{"formula": "low quartz (SiO2)", "case": "Fe in an interstitial position, total magnetization (μB): 4 for q = 0, 3 for q = -1", "xc": "HISS", "remark": "this method missed its lab check", "(−/0) level relative to the valence band maximum [eV]": 7.47, "(−/0) level's depth below the conduction band minimum [eV]": 1.50}